{"compound": "Heusler FeCo2Si", "system": "+0.75% equibiaxial strain in (001)", "method": "HSE06", "lowest optical phonon at the zone centre (negative if imaginary) [cm⁻¹]": 247.7}